DFT results

Cu7Co (I4/mmm) by optB88-vdW (remark: doubtful: it includes the strain energy of another functional's geometry) → ΔH_f 0.09 eV/atom
HgBe3S3Te (R3m) by LAK → DOS near E_F (about ±0.2 eV) 0.198 states/eV per atom
1T-NbSe2 (P-3m1), +2.4% uniaxial strain along [11-20], other dimensions held by N12-SX → DOS near E_F (about ±0.2 eV) 0.479 states/eV per atom, ⟨v_F⟩ 5.914 10⁵ m/s
CeNiAl (P-62m) by HSE06 → calculated bandgap 0.00 eV
Ir8Ge (I4/mmm) by MS1 → DOS near E_F (about ±0.2 eV) 1.149 states/eV per atom
In2Al3AsBi4 (R3m) by revTPSS (remark: doubtful: it includes the strain energy of another functional's geometry) → ΔH_f 0.10 eV/atom
H2Ca2O3 (P-3m1) by r²SCAN+rVV10 → median of the optical transition energies 10.44 eV
C8H26Al2N4 (P-1) by HSE06+D3 → unit-cell parameter a 6.078 angstrom, b 6.838 angstrom, c 8.565 angstrom, ρ 1.162 g/cc, average nearest-neighbour interatomic distance 1.179 angstrom, minimum first-shell coordination distance d_min of H 1.090 angstrom
high-temperature BaSiO3, under 6 GPa pressure by rigid-ion Morse (force field) → average volume per atom 14.5 Å³/atom
CsTaCl6 (C2/m) by r²SCAN → ΔH_f -1.82 eV/atom; vs expt.: CsTaCl6 (phase not stated): formation enthalpy -1410 kJ/mol (single crystal, 298 K)
Sn6Ge5Si5 (P3m1), under biaxial strain of +1% in the (0001) plane by r²SCAN → strain energy 2.304 meV/atom, average in-plane normal stress (+ tensile, − compressive) 1.490 GPa
Sc5SbBi4 (Immm) by r²SCAN → unit-cell parameter a 4.233 angstrom, b 5.989 angstrom, c 21.20 angstrom, ρ 7.309 g/cc, average nearest-neighbour interatomic distance 2.983 angstrom
Mg2In2Se3Te2 (P-3m1) by rev-vdW-DF2 → ΔH_f -0.74 eV/atom
XeF2 (I4/mmm), -1.5% strain applied along the [001] axis by r²SCAN+D3(BJ) → m_e* 1.28 m_e
CuCl2, sheet, -2.4% uniaxial strain in its plane, at right angles to a shortest lattice vector by HSE03 (remark: doubtful: this k-mesh is coarse for a metal) → ionization potential (IP) 7.80 eV
Zr6CSn (R-3) by HSE06 → elastic tensor component C33 210.0 GPa, elastic tensor component C44 58.02 GPa, isotropic Poisson ratio (VRH) 0.278, aggregate compressional wave velocity V_P 5.359 km s⁻¹, transverse elastic wave velocity in the polycrystal 2.972 km s⁻¹, elastic Debye temperature θ_D 357.4 K
MoPd8 (I4/mmm), under biaxial strain of +1.5% in the (001) plane by PBEsol → strain energy 4.310 meV/atom, average in-plane normal stress (+ tensile, − compressive) 3.035 GPa
Ta3NbO10 (P1), -1.5% uniaxial strain along [100] by HSE06 → calculated bandgap 4.39 eV
ZnHg3TeSe3 (Cm) by PBEsol → ρ 7.485 g/cc, average nearest-neighbour interatomic distance 2.586 angstrom, unit-cell parameter a 16.02 angstrom, b 4.309 angstrom, c 7.489 angstrom, β angle of the conventional unit cell 117.7 deg
HgAlInS2Te2 (C2) by GLLB-SC → hole effective mass (harmonic mean over directions) 0.364 m_e
K2TeI2Br2 (Pmmn) by WC (remark: doubtful) → hole effective mass (harmonic mean over directions) 3.961 m_e
Ca3Tl4Al2 (C2/m) by PBEsol → calculated bandgap 0.00 eV
Y3Pt3Sn (Cmcm) by r²SCAN (remark: doubtful: it relaxed to a cell whose proportions differ from the given one's by over 8%; without LO-TO splitting) → highest Γ-point phonon frequency 180 1/cm
Pb3Cd2Se5 (R-3m) by mBEEF (remark: doubtful: it includes the strain energy of another functional's geometry) → ΔH_f -0.51 eV/atom